| formula | system | theory | remark | ¹⁷O quadrupole coupling C_Q (eQV_zz/h) [MHz] |
|---|---|---|---|---|
| InGaZnO$_4$ (amorphous, quench rate = 3 K/ps) | O atom (bonded to 2 In and 1 Ga; 3.50 Å from the defect) at an O vacancy (charge +2; the missing O was bonded to 3 In; nearest metals In at 2.3 Å, In at 2.6 Å, In at 2.7 Å, Ga at 2.8 Å and Ga at 3.1 Å) | HSE06 on r2SCAN geometries | such values missed their lab check; a learned potential made the glass | 4.97 |